Calculated properties

the reaction MoOCl4* → MoOCl3* + Cl* on Mo(321) precovered with 7.2 CH3 per nm², 1.11 nm² cell by RPBE//rev-vdW-DF2 (remark: the saddle has no imaginary mode on a rigid slab; the layer rearranges into a higher form than its reference, and a lower one may exist; the search may have missed a lower arrangement of the layer; any barrier to entering the layer is left out) => transition-state energy relative to the gas-phase reactant 0.51 eV
reaction Ru(cymene)(tmm)* → Ru(cyclo[C(CH(CH3)2)CHCHC(CH2)CHCH])(tmm)* + H* on Ru(0001) precovered with 1.9 tmm per nm², 1.59 nm² cell, cymene: p-cymene, tmm: trimethylenemethane by r2SCAN+rVV10//rev-vdW-DF2 (remark: the same calculation in rev-vdW-DF2 missed its lab check on clean surfaces' barriers; the barrier may be too high, as the path starts above the reactants' lowest state; any barrier to entering the layer is left out) => transition-state energy relative to the gas-phase reactant -0.75 eV
elementary step AlI3* → AlI2* + I* on the Al/Ni-terminated NiAl(110) surface precovered by 2.4 acac nm⁻², 1.64 nm² cell, acac: acetylacetonate by optB88-vdW//rev-vdW-DF2 (remark: the same calculation in rev-vdW-DF2 missed its lab check on clean surfaces' barriers; the saddle has no imaginary mode on a rigid slab; DFT didn't follow the whole path) => transition-state energy relative to the gas-phase reactant -1.54 eV
the reaction Ir(C2H4)2(Cp)* → Ir(C2H4)(Cp)* + C2H4* on Ir(211) precovered with 5.5 H per nm², 1.82 nm² cell by r2SCAN+rVV10//rev-vdW-DF2 (remark: the same calculation in rev-vdW-DF2 missed its lab check on clean surfaces' barriers) => transition-state energy relative to the gas-phase reactant -3.40 eV
Si3H8(a) → SiH3SiH2SiH2(a) + H(a) on Si-terminated Mo3Si(110) predosed to a coverage of 8.9 Cl atoms/nm², slab area 1.35 × 10⁻¹⁴ cm² per cell by RPBE//rev-vdW-DF2 (remark: the barrier may be too high, as the path starts above the reactants' lowest state; the saddle has no imaginary mode on a rigid slab; the layer rearranges into a higher form than its reference, and a lower one may exist; the barrier may be too low, as DFT didn't follow the whole path) => transition-state energy relative to the gas-phase reactant 2.77 eV
Rh(CH2CHCH2)3* dissociation into Rh(CH2CHCH2)2* and CH2CHCH2* on H-precovered Rh(111) (5.1 H/nm²), slab area 1.57 × 10⁻¹⁴ cm² per cell by optB88-vdW//rev-vdW-DF2 (remark: the same calculation in rev-vdW-DF2 missed its lab check on clean surfaces' barriers; DFT didn't follow the whole path) => transition-state energy relative to the gas-phase reactant -2.23 eV
reaction Ru(acac)2(CO)2* → Ru(acac)(CO)2* + acac* on Al-terminated RuAl(100) precovered with 1.9 acac per nm², 1.61 nm² cell, acac: acetylacetonate by optB88-vdW//rev-vdW-DF2 (remark: the same calculation in rev-vdW-DF2 missed its lab check on clean surfaces' barriers; the barrier may be far too high, as the path may not begin at the reactant's lowest pose; any barrier to entering the layer is left out) => transition-state energy relative to the gas-phase reactant -2.89 eV